DFT results

PBEsol gives InGa3Sb4 (P-4m2) (P-4m2 ordering) a volume per atom of 30 Å3/atom.
SevenNet-l3i5 (machine-learned potential) gives Co5Ge2Si3 (P4/mmm) (-0.5% equibiaxial strain in (001)) a volume per atom of 11 Å3/atom.